Calculated properties

Crystal, Space group, Case, Functional, Result
PdAgSn₂, "P3̄m1, No. 164", -, r²SCAN, hyperbolic bandwidth 0.00 eV; average interband ε₂ between 800 and 2500 nm 44
KCaTaS₄, "P2₁/m, No. 11", -, r2SCAN+rVV10, electron effective mass 1.30 m₀
LaRuAs₂, "I4/mmm, No. 139", -, r²SCAN, absorptive part of the interband relative permittivity at 3 eV 8.9; absorptive part of the interband relative permittivity at 5 eV 9.6
Y₅Si₂Se₂, "Cmce, No. 64", -, r²SCAN, avg. Bader vol. (Y) 17.2 Å³; avg. Bader vol. (Si) 30.0 Å³; avg. Bader vol. (Se) 32.5 Å³
Fr₂CuSb, "Cmcm, No. 63", 121Sb nuclear gamma resonance (NGR) spectrum, r2SCAN+rVV10, Sb isomer shift relative to InSb 1.17 mm/s; Sb Mössbauer quadrupole coupling constant e²qQ 0.50 mm/s; principal EFG component V_zz at the Sb site -1.14 ×10²¹ V/m²; electric field gradient asymmetry η at the antimony nucleus 0.16
TlBa2SbO6, Fm-3m, -, r²SCAN, principal EFG component V_zz at the Tl site 0.00 ×10²¹ V/m²; principal EFG component V_zz at the Ba site 0.00 ×10²¹ V/m²; principal EFG component V_zz at the Sb site 0.00 ×10²¹ V/m²; principal EFG component V_zz at the O site 12.0 ×10²¹ V/m²; electric field gradient asymmetry η at the oxygen nucleus 0.00; abs(C_Q) for O 7.42 MHz
Sm₂OS₂, "P2₁/c, No. 14", -, r²SCAN, principal EFG component V_zz at the O site -1.05 ×10²¹ V/m²; electric field gradient asymmetry η at the oxygen nucleus 0.38; abs(C_Q) for O 0.650 MHz; highest O NQR frequency 0.190 MHz
Pd₂TiAl, "P4/mmm, No. 123", -, r²SCAN, absorptive part of the interband relative permittivity at 3 eV 11; absorptive part of the interband relative permittivity at 5 eV 8.1
CaLaGaO₄, "Pnma, No. 62", -, r²SCAN, energy separation ΔE to the next valence band 0.00 eV
HfTa2Mo, P4/mmm, -, r²SCAN, average interband ε₂ between 800 and 2500 nm 29
PtAu2Sn8, C2/m, -, r²SCAN, avg. Bader vol. (Pt) 24.9 Å³; avg. Bader vol. (Au) 25.7 Å³; avg. Bader vol. (Sn) 25.1 Å³
La2Pd4Sn3Ge, P-4m2, -, r²SCAN, electron occupation of the 5s subshell per tin atom 1.4; occupied Sn 5s band centre relative to E_F -7.69 eV; electron occupation of the 5p subshell per tin atom 2.7; occupied Sn 5p band centre relative to E_F -2.79 eV; electron occupation of the 4s subshell per germanium atom 1.5; occupied Ge 4s band centre relative to E_F -8.58 eV